Simulation summary

Crystal	Symmetry	Case	observed	Functional	Remark	Result
Hf1 Nb2 S6	P3̄1m	-	-	DFT (r2SCAN)	-	density of states N(E) averaged over approximately EF ± 0.2 eV 0.538 states/eV per atom
Ba2SrAg	P4mm	-	-	DFT (r2SCAN)	-	density of states N(E) averaged over approximately EF ± 0.2 eV 0.990 states/eV per atom; average vF 3.193 10⁵ m/s; intraband plasma frequency ωp (isotropic average) 2.607 eV; Drude ħω_p (ab-plane component) 2.463 eV; c-axis Drude plasma frequency 2.875 eV; direction-averaged resistivity scaling figure of merit (ρ0λ) 26.45 10⁻¹⁶ Ω m²
delta′-NbN	P6₃/mmc	-	-	DFT-LDA	-	density of states N(E) averaged over approximately EF ± 0.2 eV 0.200 states/eV per atom; average vF 4.908 10⁵ m/s
Ag1 F6 Mn1	R3̄	-	-	DFT (r2SCAN)	-	density of states N(E) averaged over approximately EF ± 0.2 eV 0.469 states/eV per atom; spin polarization ratio near the Fermi energy -100 %; largest single-site spin moment (m_max) 2.559 μ_B
Al1 In1 Mg1	Imma	-	-	DFT (r2SCAN)	doubtful	density of states N(E) averaged over approximately EF ± 0.2 eV 0.373 states/eV per atom
Ba2CoSn	R3m	-	-	PBEsol+SOC	-	density of states N(E) averaged over approximately EF ± 0.2 eV 1.282 states/eV per atom; largest single-site spin moment (m_max) 1.145 μ_B; max. abs. orbital moment on a single atom 0.135 μ_B
body-centered cubic K	-	+2% biaxial strain in the (001) plane	unstrained K (Im-3m): plasma energy = 3.94 eV (from optical plasma edge, core polarisation neglected), plasma energy = 3.84 eV (300 K, extrapolated from infrared, Drude fit from infrared); unstrained K (bcc, Im-3m): plasma energy = 3.72 eV (optical)	optPBE-vdW	-	density of states N(E) averaged over approximately EF ± 0.2 eV 0.747 states/eV per atom; average vF 8.246 10⁵ m/s; intraband plasma frequency ωp (isotropic average) 4.215 eV; Drude ħω_p (ab-plane component) 4.216 eV; c-axis Drude plasma frequency 4.211 eV; direction-averaged resistivity scaling figure of merit (ρ0λ) 21.91 10⁻¹⁶ Ω m²
Au3 Pb1 Sr2	R3̄m	on the lattice of Sr2Au3Ge	-	DFT-LDA	doubtful	density of states N(E) averaged over approximately EF ± 0.2 eV 0.395 states/eV per atom
AgNi2VS4	P-42m	-1.2% uniaxial strain along [110]	-	DFT (PBEsol)	-	density of states N(E) averaged over approximately EF ± 0.2 eV 0.809 states/eV per atom; spin polarization ratio near the Fermi energy -42.95 %; largest single-site spin moment (m_max) 0.485 μ_B; E_strain 0.304 meV/atom; axial stress under uniaxial loading (tensile positive) -0.409 GPa
CuBiOTe	P4/nmm	+0.75% uniaxial strain along [100]	-	r2SCAN+SOC	-	density of states N(E) averaged over approximately EF ± 0.2 eV 0.102 states/eV per atom
Ag1 Ca1 Sn3	I4mm	on the lattice of BaAgSn3	-	hybrid DFT (HSE06)	-	density of states N(E) averaged over approximately EF ± 0.2 eV 0.326 states/eV per atom
Ir2Si	P-62m	-	-	DFT-LDA	-	density of states N(E) averaged over approximately EF ± 0.2 eV 0.868 states/eV per atom
NbPt2S6	C2/m	-	-	rVV10	-	density of states N(E) averaged over approximately EF ± 0.2 eV 0.613 states/eV per atom
Au2 Ca1 Mg1	P4/mmm	+2.4% shear strain between [100] and [001]	-	HISS	-	density of states N(E) averaged over approximately EF ± 0.2 eV 0.333 states/eV per atom; average vF 9.304 10⁵ m/s; E_strain 0.984 meV/atom; shearing stress (τ) 0.619 GPa
ordered Mo₀.₂₅W₀.₇₅	Immm	-	-	r2SCAN+SOC	-	density of states N(E) averaged over approximately EF ± 0.2 eV 0.422 states/eV per atom; average vF 7.241 10⁵ m/s
NbNi2	Cmcm	-0.8% biaxial strain in the (001) plane	-	DFT-LDA	-	density of states N(E) averaged over approximately EF ± 0.2 eV 0.684 states/eV per atom
MnP-type NiSi	-	-	-	HSE12s	doubtful: it relaxed to a cell whose proportions differ from the given one's by over 8%	density of states N(E) averaged over approximately EF ± 0.2 eV 0.200 states/eV per atom
C3 Ge2 Si3	P3m1	+3% shear strain between [11-20] and [1-100]	-	r2SCAN+SOC	-	density of states N(E) averaged over approximately EF ± 0.2 eV 0.211 states/eV per atom; E_strain 4.129 meV/atom; shearing stress (τ) 3.419 GPa
Al3 Ir2 Ni1 Ti3	P6̄2m	-	-	TM	-	density of states N(E) averaged over approximately EF ± 0.2 eV 0.336 states/eV per atom
Au2PdSn	R3m	-	-	r2SCAN+D3(BJ)-ATM	-	density of states N(E) averaged over approximately EF ± 0.2 eV 0.387 states/eV per atom; average vF 8.623 10⁵ m/s
Al3 Ni2	Cmmm	-	-	hybrid DFT (HSE06)	-	density of states N(E) averaged over approximately EF ± 0.2 eV 0.308 states/eV per atom
Mo2 Nb1 Si6	C222	+1% biaxial strain in the (001) plane	-	rMS-RPBEl	-	density of states N(E) averaged over approximately EF ± 0.2 eV 0.271 states/eV per atom
C2 N2 Ta1 Ti3	P4/mmm	-	-	rev-vdW-DF2	-	density of states N(E) averaged over approximately EF ± 0.2 eV 0.360 states/eV per atom
MoCu3Zn2	P4/mmm	-	-	LDA (VWN)	-	density of states N(E) averaged over approximately EF ± 0.2 eV 0.450 states/eV per atom
CaY2Te3	P-3m1	-	-	DFT-LDA	-	density of states N(E) averaged over approximately EF ± 0.2 eV 0.406 states/eV per atom
Al1 Mo5	Cmmm	-	-	hybrid DFT (HSE06)	-	density of states N(E) averaged over approximately EF ± 0.2 eV 0.771 states/eV per atom
Au3Mn2	I4/mmm	-	-	MVS	not the ground state	density of states N(E) averaged over approximately EF ± 0.2 eV 0.313 states/eV per atom; spin polarization ratio near the Fermi energy -15.29 %; largest single-site spin moment (m_max) 4.119 μ_B
Nb1 Sc2 Zn1	P4/mmm	-3.6% biaxial strain in the (100) plane	-	TPSS	-	density of states N(E) averaged over approximately EF ± 0.2 eV 0.901 states/eV per atom; average vF 3.095 10⁵ m/s
As2 Pd1	Pnnm	-	-	r2SCAN+rVV10	-	density of states N(E) averaged over approximately EF ± 0.2 eV 0.278 states/eV per atom
P-Ti₃AlC	-	-	-	TPSS	-	density of states N(E) averaged over approximately EF ± 0.2 eV 0.582 states/eV per atom
CuAgZnIn	F-43m	-	-	r2SCAN+SOC	-	density of states N(E) averaged over approximately EF ± 0.2 eV 0.176 states/eV per atom
ZrWN2	P-6m2	-	-	DFT-LDA	-	density of states N(E) averaged over approximately EF ± 0.2 eV 0.391 states/eV per atom; average vF 5.867 10⁵ m/s